First-principles data

Ba3Sc2TaO9 (P-3m1), neutral Sc-on-Ba antisite (site 1 of 2), 30-atom cell
functional: HSEsol
N(E) within ~0.4 eV of EF: 0.334 states/eV per atom

HfCo5 (F-43m), neutral Hf vacancy, 24-atom cell
functional: r2SCAN
N(E) within ~0.4 eV of EF: 1.029 states/eV per atom
spin polarization P close to the Fermi level: -65.22 %
M_tot per cell: 33.04 μB
maximum spin magnetic moment on a single atom: 2.026 μB

ZrNi₂Al₅ (C2/m)
functional: HSE12
N(E) within ~0.4 eV of EF: 0.176 states/eV per atom

ZrIrGa₅ (P4/mmm), Ge atom occupying a Ga lattice site (12-fold site), 1 in 20
functional: PBEsol
N(E) within ~0.4 eV of EF: 0.390 states/eV per atom